| compound | symmetry | system | functional | remark | work function [eV] |
|---|---|---|---|---|---|
| PdNiSn2 | P-3m1 | (10-10) surface, 10.4 Å film | hybrid DFT (HSE06) | doubtful | 4.36 |
| C<sub>3</sub>NbTi<sub>2</sub> (10-10) surface | P-3m1, #164 | d<sub>slab</sub> = 5.3 Å | DFT (PBEsol) | - | 3.90 |
| BiSiTe<sub>3</sub> | - | neutral antisite silicon on the bismuth sublattice (SiBi) in a sheet, simulation box of 30 atoms | DFT-LDA | - | 5.09 |
| CrRh<sub>3</sub> (100) surface | I4/mmm, #139 | d<sub>slab</sub> = 7.5 Å | DFT (r2SCAN) | doubtful | 4.82 |
| SSb<sub>2</sub>SeTe | - | tin incorporated on the antimony sublattice (SnSb) (site 4 of 6) in a sheet, site fraction 1/18 | DFT (r2SCAN) | doubtful: the cells may differ in a second way, such as a distortion that only some of them made, so their differences needn't come from the stated change | 5.25 |
| Ga<sub>2</sub>LaSc (110) surface | Fm-3m, #225 | d<sub>slab</sub> = 7.5 Å | DFT (PBEsol) | - | 3.51 |
| Ga<sub>3</sub>RhSn<sub>2</sub>Y<sub>3</sub> | - | (10-10) slab, film thickness ~12 Å, plane indexed on the ordered lattice, Ge replacing the outermost Sn atoms | DFT (r2SCAN) | - | 3.16 |
| Mg4Au3Ga | P4/mmm | (110) surface, 4.6 Å film | DFT (PBEsol) | - | 3.89 |
| Al<sub>3</sub>IrLa (100) surface | I4mm, #107 | d<sub>slab</sub> = 6.4 Å | vdW-DF-C09 | - | 3.53 |
| MnAlSi | P4/nmm | (001) surface, 22.8 Å film | hybrid DFT (HSE06) | doubtful | 4.53 |
| CN<sub>3</sub>Nb<sub>2</sub>Ta<sub>2</sub> (11-20) surface | P-3m1, #164 | d<sub>slab</sub> = 4.6 Å | optB88-vdW | - | 4.45 |
| Ca<sub>4</sub>PdPt<sub>2</sub> (0001) surface | R-3m, #166 | d<sub>slab</sub> = 7.9 Å | MS1 | - | 2.42 |